Formula, Space group, Case, Theory, Calculated smallest direct gap [eV]
BaPbTi2O6 (barium lead titanium oxide), "R3m, No. 160", -, PBE, 2.696
MgBe2P2 (magnesium beryllium phosphide), "P-3m1, No. 164", with the lattice vectors of MgBe2As2, HSE06@PBE, 3.440
GeSiO4, C2, +0.8% biaxial strain in the (001) plane, PBE, 4.067
KNaTa2O6, P4/mmm, -, HSE06@PBE, 4.126
AsBN2, "R3m, No. 160", -, r2SCAN+rVV10, 1.581
CsLaNb2O7 (cesium lanthanum niobium oxide), "P4/mmm, No. 123", "ε_[100] = -1%, uniaxial", PBE, 1.861
YSc2InN4 (yttrium scandium indium nitride), "P2/m, No. 10", -, PBEsol, 0.693
CuAlTe2 (copper aluminum telluride), -, 2D sheet, HSEsol, 1.996